DFT results

According to PET-OMat-S+D3(BJ) (machine-learned potential), Bi substituting for Cd in PbCdI4 (C2/m) (1 in 6) has a substitutional energy of 0.73 eV.
According to r2SCAN0, neutral V_Te (site 3 of 4) in trigonal Zn2SeTe (P3m1) (supercell of 48 atoms) has a theoretical width of the largest electronic gap close to EF of 2.180 eV and a theoretical occupied-unoccupied gap of 2.180 eV. When undoped ZnSe0.5Te0.5 (alloy, F-43m) is measured, the band gap is 2.12 eV.